Simulation summary

1. hydroxylated monoclinic-phase HfO2 (-111), OH site density 2.3 per nm² terminal plus 2.3 per nm² bridging, reaction O-H* + O-HfI3* → (O)2HfI2* + HI (later ligand exchange; following O-H* + HfI4 → O-HfI3* + HI; the grafted Hf is bonded to two O and one OH of the surface), slab model with a 1.31 nm² lateral cell: ωB97M-V//r2SCAN+rVV10 (remark: r2SCAN+rVV10 missed its lab check on barriers) activation energy barrier (Ea) 1.43 eV, reverse barrier from the adsorbed products 0.24 eV, overall energy barrier including desorption (largest rise from any state to a later one) 2.07 eV
2. a-InGaZnO4 (cooling rate 270 K/ps), O atom (bonded to 1 In and 2 Ga at 1.82 to 2.12 Å), defect-free quenched configuration #2: r2SCAN with semicore states (remark: such values missed their lab check; a learned potential made the glass) nuclear quadrupole coupling constant C_Q of ¹⁷O 4.60 MHz
3. beta-Si3N4, Si-site vacancy (VSi), charge -1, spin 1/2, about C1 symmetry, nucleus: N with 3 Si at 1.74 to 1.75 Å, 2.59 Å from the atom with the most spin: HSE06 ¹⁴N A-tensor eigenvalue of smallest magnitude 6.23 MHz, nitrogen-14 hyperfine interaction tensor eigenvalue with the middle absolute value 6.32 MHz, principal ¹⁴N hyperfine coupling constant of largest magnitude 22.0 MHz, core spin-polarisation contribution to the ¹⁴N Fermi contact term -5.00 MHz
4. KHgAs in P63/mmc, #194, r2SCAN lattice parameters and atomic positions: r2SCAN + Boltzmann transport with a constant mean free path (remark: this method missed its lab check; without dispersion, so weakly bound layers or chains may lie too far apart; its Fermi surface is small, so slight doping could change this greatly; it has a gap, or nearly one, in some functional, so may be no metal; the mean Hall coefficient's sign depends on the scattering that is assumed; may not be converged; the bands' parts of the mean Hall coefficient nearly cancel, so unequal scattering could change even its sign; so anisotropic that a polycrystal's value can lie far from the mean) ordinary RH (B ∥ a, B → 0, 295 K) 511 ×10⁻¹⁰ m³/C, low-field ordinary Hall coeff. (295 K, B ∥ c, n-type negative) -513 ×10⁻¹⁰ m³/C, orientation-averaged normal Hall coefficient at 295 K (low field, negative for n-type conduction) 170 ×10⁻¹⁰ m³/C